Compound; Symmetry; Theory; CBM effective mass [m₀]
BeMn2O8; P-3m1; r2SCAN+D3(BJ); 2.63